Task: estimate the SCAN0 result for a Cu dopant on an Au site in Al1 Au2 Hf3 (Fd3̄m) (1 in 8).
Answer: calculated energy separation between the highest filled and lowest empty states 0.000 eV